Simulation summary

| formula | system | theory | remark | ground-state q_Bader(Ni) [e] | Bader atomic charge q(Ni) in the core-hole final state, hole charge counted [e] |
|---|---|---|---|---|---|
| clean (010)-oriented NiSi surface (Pnma convention, b shorter than a and c) | surface Ni atom (bonded to 4 Si, and to Cl of the adsorbate; 0.2 Å above the adsorbate-free surface's top heavy atom; one of 2 alike) beside reacted MoOCl4 (split into Cl3MoO (on Ni and Si) and Cl (on Si)), coverage 0.89 per nm² | r2SCAN on r2SCAN+rVV10 geometries | the thin slab distorts; the surface is metastable, as it has a lower form; other products may be lower | -0.29 | 0.06 |
| bare NiAl(110) | surface Ni atom (bonded to 6 Al and 4 Ni, and to Br of the adsorbate; 0.2 Å below the adsorbate-free surface's top heavy atom; one of 2 alike) beside reacted HBr (split into Br (on Al and Ni) and H (on Ni)), coverage 1.08 per nm² | r2SCAN on r2SCAN+rVV10 geometries | other products may be lower | -1.43 | -0.64 |